Calculated properties

Compound; Case; Functional; Lowest Hirshfeld spin population among the NH groups; Highest Hirshfeld spin population on one NH group
gaseous borazine⁺; doublet, cation of: borazine; ωB97X-D3(BJ); 0.08; 0.73